Calculated properties

Formula  System  Theory  Remark  Mean Cl-Cu ICOHP (added Cl bonded to 2 Cu) [eV]  Mean Cl-Cu bond order ICOBI (added Cl bonded to 2 Cu)
initially clean Cu(110) after adsorption of 8.4 Cl atoms per nm²  0.72 nm² surface cell  r²SCAN+rVV10  from a provisional projection  -1.74  0.24